First-principles data

1. ZrW3Si2 (Fmm2), on the lattice of ZrTa3Si2: SOGGA11 density of states within about 0.2 eV of the Fermi level 0.815 states/eV per atom
2. BaPtAs2 (Cmcm): r²SCAN-L density of states within about 0.2 eV of the Fermi level 0.349 states/eV per atom
3. gallium bismide (GaBi) (No. 10): LDA (VWN) density of states within about 0.2 eV of the Fermi level 0.482 states/eV per atom, mean Fermi velocity 9.936 10⁵ m/s
4. AuPbBi (No. 156): r²SCAN density of states within about 0.2 eV of the Fermi level 0.433 states/eV per atom, mean Fermi velocity 9.925 10⁵ m/s
5. Fe5GaSi2 (I4/mmm), on the lattice of Fe5GaGe2: PBEsol+SOC density of states within about 0.2 eV of the Fermi level 0.543 states/eV per atom, largest spin moment on one atom 2.387 μB, largest orbital moment on one atom, in size 0.052 μB
6. ordered Sn0.75Ge0.25 (No. 122), in the Sn3Pb lattice: PBEsol density of states within about 0.2 eV of the Fermi level 0.552 states/eV per atom
7. MoNiAg2Al6 (No. 38), at 6 gigapascals: r²SCAN density of states within about 0.2 eV of the Fermi level 0.278 states/eV per atom
8. ordered BaZnGe0.5Sn0.5 (No. 187): HSE06 density of states within about 0.2 eV of the Fermi level 0.162 states/eV per atom
9. Cs2WCl4I2 (I4/mmm): LDA density of states within about 0.2 eV of the Fermi level 1.124 states/eV per atom
10. Cr2Pd3Pt5 (No. 6), ferromagnetic configuration: r²SCAN+rVV10 density of states within about 0.2 eV of the Fermi level 1.172 states/eV per atom, spin polarisation near the Fermi level 48.67 %, largest spin moment on one atom 3.278 μB
11. RuOCl2 (No. 71), at 4 gigapascals: rVV10 density of states within about 0.2 eV of the Fermi level 0.261 states/eV per atom, mean Fermi velocity 6.815 10⁵ m/s
12. NiBiNO (No. 129), at 12 gigapascals: LDA density of states within about 0.2 eV of the Fermi level 0.256 states/eV per atom
13. Au2InBi2 (No. 194): PBEsol density of states within about 0.2 eV of the Fermi level 0.349 states/eV per atom
14. CaLaNi2Si4 (Amm2): HSE12 density of states within about 0.2 eV of the Fermi level 0.288 states/eV per atom
15. Sr2CoGe (No. 160), uniaxially strained by +2% along [0001], zero transverse strain: PBEsol+SOC density of states within about 0.2 eV of the Fermi level 1.020 states/eV per atom, energy relative to the unstrained cell 1.327 meV/atom, uniaxial stress, positive in tension 0.713 GPa
16. tantalum(IV) selenide (TaSe2) (No. 42), -2% biaxial strain parallel to (010): rVV10 density of states within about 0.2 eV of the Fermi level 0.844 states/eV per atom, mean Fermi velocity 2.531 10⁵ m/s, energy relative to the unstrained cell 11.50 meV/atom, mean in-plane stress, positive in tension -4.115 GPa
17. Au4Ag2Cd3 (No. 12), -2.4% biaxial strain parallel to (010): PBEsol+D3(BJ) density of states within about 0.2 eV of the Fermi level 0.312 states/eV per atom
18. IrNiCu2 (No. 12): PBEsol density of states within about 0.2 eV of the Fermi level 1.005 states/eV per atom, mean Fermi velocity 2.788 10⁵ m/s, shear modulus (Hill average) 87.25 GPa, Young's modulus (Hill average) 232.8 GPa, Poisson's ratio (Hill average) 0.334, longitudinal speed of sound in a polycrystal 5.150 km/s
19. Ti5Ru3 (Im-3m): HSE12s density of states within about 0.2 eV of the Fermi level 0.369 states/eV per atom, spin polarisation near the Fermi level 25.49 %, shear modulus (Hill average) 105.1 GPa, Young's modulus (Hill average) 269.7 GPa, elastic constant C11 393.0 GPa, elastic constant C12 114.3 GPa
20. Ta2MnOs (No. 123): SOGGA density of states within about 0.2 eV of the Fermi level 0.749 states/eV per atom, mean Fermi velocity 3.182 10⁵ m/s, spin polarisation near the Fermi level 43.95 %, largest spin moment on one atom 0.322 μB
21. 1T-zirconium(IV) telluride: PBEsol density of states within about 0.2 eV of the Fermi level 0.323 states/eV per atom, mean Fermi velocity 4.593 10⁵ m/s
22. MgTi3Pt4 (No. 166), in the MgTi3Co4 lattice: PBEsol density of states within about 0.2 eV of the Fermi level 0.705 states/eV per atom
23. CrPd2Au6 (No. 12): vdW-DF-C09 density of states within about 0.2 eV of the Fermi level 0.467 states/eV per atom, spin polarisation near the Fermi level 29.03 %, largest spin moment on one atom 3.607 μB
24. IrFeZn6 (No. 25): r²SCAN+rVV10 (remark: not the ground state) density of states within about 0.2 eV of the Fermi level 0.373 states/eV per atom, spin polarisation near the Fermi level -32.91 %, largest spin moment on one atom 2.680 μB